{"formula": "Br2Cl4Rb2Ti", "sg": "I4/mmm, no. 139", "xc": "DFT (PBEsol)", "remark": "doubtful", "electron effective mass [m_e]": 1.98}
{"formula": "Ag2AlBS4", "sg": "I-4, no. 82", "xc": "optB88-vdW", "electron effective mass [m_e]": 0.22}
{"formula": "C3O8Si", "sg": "C2, no. 5", "xc": "DFT (r2SCAN)", "electron effective mass [m_e]": 2.86}
{"formula": "CaPb2SnTe4", "sg": "P4/mmm", "xc": "r2SCAN+rVV10", "electron effective mass [m_e]": 0.17}